DFT results

detailed balance with unit sticking on rev-vdW-DF2 predicts that SiH3CH3 adsorbed on Mo(110) (remark: this method missed its lab check on binding energies; some starts fell apart, so it may be short-lived) has a log10 of the desorption rate constant in s⁻¹ (200 °C) of -4.9, a log10 of the desorption rate constant in s⁻¹ (300 °C) of -1.2 and a log10 of the desorption rate constant in s⁻¹ (400 °C) of 1.4.